{"compound": "CsKPdH4", "space_group": "I-4m2", "system": "(100) surface, 9.1 Å film", "method": "r2SCAN+D3(BJ)-ATM", "remark": "doubtful: it includes the strain energy of another functional's geometry", "surface energy [J/m2]": 0.21}
{"compound": "Co₂Pt₃Ni", "space_group": "No. 147", "system": "neutral vacant platinum site, pure-element reservoirs, 36-atom supercell", "method": "r2SCAN", "remark": "doubtful: it includes the strain energy of another functional's geometry", "ΔE_f [eV]": 1.32}
{"compound": "V15Ru", "space_group": "Pm-3m", "system": "neutral V vacancy (site 3 of 4), 32-atom cell", "method": "r2SCAN", "mean outward relaxation of the nearest neighbours around the defect [Å]": -0.135, "maximum host-atom displacement Δr_max [Å]": 0.136}
{"compound": "TiTaIn₂(110) slab", "space_group": "No. 123", "system": "4.1 Å thin film", "method": "PBEsol", "density of electronic states g(E) within roughly 0.2 eV on either side of the Fermi level [states/eV per atom]": 1.210}
{"compound": "In₂Te(0001) slab", "space_group": "No. 164", "system": "5.5 Å thin film", "method": "r2SCAN+SOC", "surface energy [J/m2]": 0.27}
{"compound": "InGa₄As₂Sb₃(112̄0) slab", "space_group": "No. 160", "system": "4.3 Å thin film", "method": "HSE06", "conduction band minimum below the vacuum level [eV]": 3.61}
{"compound": "SrCa₅Se₆", "space_group": "No. 12", "method": "HSE06", "closest atom–atom distance [Å]": 2.937}
{"compound": "Y₃ZnGa₂", "space_group": "No. 123", "method": "PBEsol", "cell volume per atom [Å3/atom]": 21.9}
{"compound": "MgHgZn2Se4", "space_group": "Cm", "system": "Ga substituting for Hg, 1 in 4", "method": "r2SCAN", "substitution energy E_sub [eV]": 0.13}
{"compound": "Cu₂ZnSiSTe₃", "space_group": "No. 8", "system": "mercury replacing zinc, 1 of 4 replaced", "method": "optB88-vdW", "remark": "doubtful: it includes the strain energy of another functional's geometry", "substitution energy E_sub [eV]": 0.89}
{"compound": "Hg₃Zn₂Se₂Te₃(010) slab", "space_group": "No. 8", "system": "6.5 Å thin film", "method": "HSE06", "IP [eV]": 5.62}
{"compound": "Sc₃Pt₄In(101̄0) slab", "space_group": "No. 166", "system": "6.6 Å thin film", "method": "HSE06", "calculated VBM–CBM gap [eV]": 0.00}
{"compound": "CsMg2Cd2As3", "space_group": "Pmmm", "system": "neutral Cd-on-As antisite (8-fold site), 32-atom cell", "method": "r2SCAN", "calculated occupied-unoccupied gap [eV]": 0.000}
{"compound": "IrGa₂O₆(010) slab", "space_group": "No. 58", "system": "10.3 Å thin film", "method": "PBEsol", "surface energy [J/m2]": 1.29}
{"compound": "ZrPd₄Zn₅", "space_group": "No. 123", "method": "MACE-MPA-0 (machine-learned potential)", "remark": "doubtful: the cell is unstable against strain in DFT", "K_0 [GPa]": 113}
{"compound": "LaPd₄ZnAl₂", "space_group": "No. 166", "system": "neutral zinc antisite on the aluminum site, 32-site supercell", "method": "r2SCAN", "mean outward relaxation of the nearest neighbours around the defect [Å]": 0.023, "maximum host-atom displacement Δr_max [Å]": 0.032}
{"compound": "InNbO₃", "space_group": "No. 148", "system": "ultrathin sheet, 1-layer slab", "method": "mBEEF", "conduction band minimum below the vacuum level [eV]": 3.45}
{"compound": "TiNb₂Ru₄Al", "space_group": "No. 166", "system": "lead replacing aluminum, 1 of 4 replaced", "method": "vdW-DF", "remark": "doubtful: it includes the strain energy of another functional's geometry", "substitution energy E_sub [eV]": 3.61}
{"compound": "CaTi₂Ga₄", "space_group": "No. 139", "system": "neutral vacant titanium site, pure-element reservoirs, 28-atom supercell", "method": "SOGGA", "remark": "doubtful: it includes the strain energy of another functional's geometry", "ΔE_f [eV]": 2.04}
{"compound": "Mn2TiS4", "space_group": "Cm", "method": "PBEsol", "cell volume per atom [Å3/atom]": 14.1}
{"compound": "In₅Ga₃Se₄S₄", "space_group": "No. 156", "system": "neutral vacant gallium site (site 2 of 3), pure-element reservoirs, 48-atom supercell", "method": "rVV10", "ΔE_f [eV]": 2.82}
{"compound": "Y₂IrPt₃Al₄", "space_group": "No. 115", "system": "neutral platinum antisite on the iridium site, pure-element reservoirs, 40-atom supercell", "method": "r2SCAN", "ΔE_f [eV]": -0.40}
{"compound": "CuNiAl₃", "space_group": "No. 63", "method": "PBEsol+DMFT", "max. long-lived d moment (PM state) [μ_B]": 0.034, "maximum equal-time d-shell moment [μ_B]": 0.935, "mass enhancement factor": 1.052}
{"compound": "ScAlCl₆", "space_group": "No. 146", "method": "r2SCAN+D3(BJ)", "calculated VBM–CBM gap [eV]": 4.23}